crystal & case & method & remark & mean internuclear distance r of the bonds taking part in the stretch [angstrom] & Cartesian harmonic force constant k coupling the two atoms along their bond [eV/Å²] & hydrogen-bonding distance r(H···O) [angstrom] \\
\hline
hydroxylated α-cristobalite SiO2(101) (single silanols, 4.9 OH/nm²) & band of the O-H stretch of hydrogen-bonded OH bonded to Hf (one mode per cell) at the reacting site after the step O-Hf(C5H5)(NMe2)(OH)* + H2O → O-Hf(C5H5)(OH)2* + HNMe2 (earlier: HfCp(NMe2)3 binds at O-H and loses NMe2 as HNMe2, then H2O replaces the grafted group's NMe2 with OH, releasing HNMe2), supercell cross-section 1.6 nm² & r2SCAN+rVV10 & the product may have lower forms & 0.968 & 46.4 & 2.01 \\